First-principles data

At the ωB97M-V//r²SCAN+rVV10 level, the reaction C3H9Si* + H2 → C3H10Si + H* at a full inhibitor layer of (dimethylamino)trimethylsilane (bound by SiMe3(NMe2) + H* → SiC3H9* + C2H7N; 3.0 per nm²) on hydroxylated monoclinic ZrO2 (-111) surface with a bridging OH density of 4.5 nm⁻² (slab cell with a surface area of 1.33 nm²) (remark: r2SCAN+rVV10 missed its lab check on layers' densities and losses) shows an activation barrier (from the adsorbed state) of 2.18 eV, a transition-state energy (relative to the separated reactants) of 2.14 eV, a reaction energy (from the separated reactants to the adsorbed products) of 0.92 eV, a reaction energy (from the separated reactants to the separated products) of 1.68 eV and a desorption energy of the gaseous product of 0.76 eV.